First-principles data

a-Si$_3$N$_4$ with an areal density of 4.3 per nm² for NH$_2$ and 4.3 per nm² for NH, reaction Mo(PhEt)2 → Mo(PhEt)* + PhEt (Mo(PhEt)2 = bis(ethylbenzene)molybdenum) at a full inhibitor layer of acetylacetone (enol) (bound by Hacac + NH2* → C5H7O2* + NH3; 3.4 per nm²), less one molecule per cell,, 10 Pa gas pressure, 1.16 nm² cell
functional: transition-state theory on HSE06-D3(BJ)//r2SCAN+rVV10
remark: not checked against measurements; crowded by its periodic images; from a constrained structure, not a true saddle; its edge-sharing tetrahedra may be unusually reactive; one patch of a glass that a learned potential made; the slab has a lower form; the true top may be higher; with estimated vibrations
log10 of the rate constant of the reaction from the adsorbed state in s⁻¹ (250 °C): -23.8

zinc-blende SiGe in F-43m, vacancy of Ge, an ordered alloy, charge -3, spin 1/2, about C2v symmetry, nucleus: Ge with 4 Si at 2.40 to 2.43 Å, 6.51 Å from the atom with the most spin, mean of 2 alike
functional: r2SCAN on HSE06 geometries
remark: a lower, rearranged state exists; the state is in doubt
net spin on the atom (in its Voronoi cell): 0.016 electrons

tricarbonyl(1,3-cyclohexadiene)ruthenium adsorbed on bare Cu(111), adsorbed without dissociation, 1.14/nm²
functional: r2SCAN+rVV10
remark: at best metastable, as a reacted form is lower in r2SCAN+rVV10
net Bader charge on the adsorbate: -0.34 e
work function change on adsorption: -1.27 eV

a-InGaZnO$_4$ (low density, 4.75 g/cc), O atom (bonded to 1 In, 1 Ga and 1 Zn at 1.84 to 2.16 Å), defect-free, melt-quenched sample 3
functional: HSE06 on r2SCAN geometries
remark: such values missed their lab check; a learned potential made the glass
quadrupole coupling C_Q of ¹⁷O: 4.41 MHz